Calculated properties

crystal, symmetry, theory, remark, mixing enthalpy with respect to Pmm2 Ru3Co3Cu2 and Pmm2 Ru3Co3Ni2 [meV per atom]
Ru3Co3CuNi, Pmm2, r2SCAN, doubtful, 5.195